[r²SCAN] interstitial Rh in amorphous W2N, geometry-optimized from the largest cavities, site average (remark: this method missed its lab check; a learned potential made the glass; the glass settled further at some sites; an estimate, as the glass settled further at some sites; single hops understate the barrier to diffusion): solution energy at the easiest hop's saddle (against bulk Rh) = 1.70 eV
[TASK] Ga on Si's site near the interface of amorphous SiO2 on amorphous InGaZnO4, 1.8 Å into the amorphous SiO2 from interface 2, at a site bonded to 4 O (remark: one site in one model; one charge is only metastable; involves a charge at which the stack's own anions bond to each other; not converged with the cell's size; the same calculation in HSE06 missed its lab check): transition level above valence band of amorphous InGaZnO4 (+1/0) = -0.38 eV, transition level above valence band of amorphous InGaZnO4 (+1/-1) = -0.34 eV
[RPBE] O vacancy near the interface of SiO2 on the (0001) and (000-1) faces of 4H-SiC, 5.2 Å into the amorphous SiO2 from interface 1, the Si face, (0001), of 4H-SiC against SiO2, total charge 0, reaction: Si-Si + a free H atom → Si• + H-Si, or a bridge of H (remark: one path at one site in one model; the start is hardly a minimum; not checked against measurements): energy of the initial state relative to the neutral site alone and a free H atom = 0.22 eV
[r2SCAN molecular dynamics] siloxane-bridged bare quartz SiO2(0001) (α phase), one impact of a neutral 50 eV Ar atom, incident at 90° to the surface plane, undeflected path 1.66 and 1.59 Å from O atoms at the top and 0.2 Å below it, respectively, target temperature 0 K, depth increasing inward from the highest host atom (remark: the total energy wasn't well conserved; one trajectory, not a mean): kinetic energy of the slab (at 28.4 fs) = 8.55 eV, kinetic energy of the slab (at 33.5 fs) = 6.62 eV, kinetic energy of the slab (at 44.2 fs) = 8.82 eV, kinetic energy of the slab (at 51.6 fs) = 19.07 eV, kinetic energy of the slab (at 177.1 fs) = 12.37 eV, kinetic energy of the slab (at 382.2 fs) = 7.65 eV
[HSE06 on r2SCAN geometries] amorphous In-Ga-Zn oxide (In:Ga:Zn = 2:3:1), O atom (bonded to 1 In and 2 Ga; 2.41 Å from the defect) at an O vacancy (charge +2; the missing O was bonded to 2 In and 2 Ga; nearest metals Ga at 2.1 Å, In at 2.3 Å, Ga at 2.4 Å, In at 2.7 Å and Ga at 3.3 Å) (remark: such values missed their lab check; a learned potential made the glass): quadrupole coupling C_Q of ¹⁷O = 5.30 MHz
[r²SCAN] bixbyite yttrium(III) oxide, (H_i–Hf_Y) defect complex, minimum-energy configuration at every charge state (remark: not checked against measurements): lowest principal value of the elastic dipole (positive if it expands the crystal) (charge 0) = -6.9 eV, middle principal value of the elastic dipole (positive if it expands the crystal) (charge 0) = -4.9 eV, highest principal value of the elastic dipole (positive if it expands the crystal) (charge 0) = -2.6 eV
[HSE06-D3(BJ)//r2SCAN+rVV10] Si(100)-(2×1), with one H on each dimer atom, reaction Si-H* + Cu(acac)2 → Si-Cu(acac)* + Hacac (ligand exchange on a hydrogen-ended surface), 1.18 nm² cell (remark: not checked against measurements; crowded by its periodic images): activation barrier (from the adsorbed state) = 1.42 eV, transition-state energy (relative to the separated reactants) = 0.56 eV, reverse barrier (from the adsorbed products) = 1.00 eV, overall barrier (largest rise from any state to a later one, desorption included) = 1.42 eV
[r2SCAN+rVV10] OH on bare tetragonal rutile GeO2(110), coverage 0.93 × 10¹⁴ cm⁻², molecular state (remark: a self-trapped state could be lower; the gap nearly closes, so it's sensitive to the cell and method): net Bader charge on the adsorbate = -0.50 e, vacuum level shift on adsorption = 0.12 eV, magnitude of the adsorbate's Hirshfeld spin moment = 0.14 μB